(110)-oriented Co8LaSi5 surface [I4/mcm] | r2SCAN | work function φ 3.6 eV
(101)-oriented Al6MoHf surface [P4/mmm] | r2SCAN | work function φ 4.2 eV
(010)-oriented In2Ag5 surface [Cccm] | r2SCAN | work function φ 4.2 eV
(110)-oriented Al2ZrGe surface [I4/mmm] | PBEsol | work function φ 4.1 eV
HfNb3C4 [C2/m], (101) surface | r2SCAN | work function φ 3.5 eV
(0001)-oriented 2H-NbS2 surface [P6_3/mmc] | r2SCAN+D4 | work function φ 6.2 eV
(010)-oriented SnCu2Te2Se surface [Imm2] | r2SCAN+rVV10 | work function φ 4.8 eV
(101)-oriented SrBaSb3 surface [Pnna] | r2SCAN+rVV10 | work function φ 3.4 eV
La10Sb3Te3 [P-62m], (10-12) surface | r2SCAN+rVV10 | work function φ 2.9 eV
(20-21)-oriented GaCu3 surface [P6_3/mmc] | r2SCAN | work function φ 4.8 eV
(410)-oriented CdCaSb2 surface [Pnma] | r2SCAN+rVV10 | work function φ 3.9 eV
(210)-oriented InAuCa surface [Pnma] | r2SCAN+rVV10 | work function φ 3.5 eV
La3SnN [Pm-3m], (110) surface | r2SCAN | work function φ 2.3 eV
(312)-oriented Hf2Ge surface [I4/mcm] | r2SCAN+rVV10 | work function φ 3.9 eV
Sc2SnP [R-3m], (10-14) surface | r2SCAN | work function φ 3.6 eV
MgO [Pm-3m], (100) surface | r2SCAN | work function φ 1.9 eV; vs experiment: MgO (Fm-3m): work function 3.5 eV (catalyst support, listed as n-type)
(001)-oriented HfTe3 surface [P2_1/m] | r2SCAN+D4 | work function φ 5.0 eV
(110)-oriented ZnIr2Ta surface [I4/mmm] | r2SCAN | work function φ 4.2 eV
HfZr3N4 [R-3m], (01-18) surface | r2SCAN | work function φ 2.1 eV
(001)-oriented AlTa3 surface [Cmcm] | LDA | work function φ 5.1 eV
PmAg2Cd [Fm-3m], (211) surface | r2SCAN | work function φ 3.4 eV
(110)-oriented CuTi2 surface [I4/mmm] | r2SCAN | work function φ 4.0 eV
W2Si [I4/mcm], (211) surface | r2SCAN | work function φ 4.6 eV
(102)-oriented Ni2MgSi2 surface [I4/mmm], non-spin-polarized | r2SCAN | work function φ 4.3 eV